DFT results

LaMnPS (P4/nmm), at a pressure of 12 GPa / RPBE / net magnetic moment 0.43 μB/atom
Ba$_{2}$Co$_{2}$Pd$_{3}$Al$_{4}$ (Cmce) / PBE / net magnetic moment 0.00 μB/atom
CeLaFe$_{4}$ (F$\bar{4}$3m) / PBEsol (remark: doubtful) / net magnetic moment 0.92 μB/atom
CoPtNiAl$_{3}$ (Amm2) / r2SCAN / net magnetic moment 0.25 μB/atom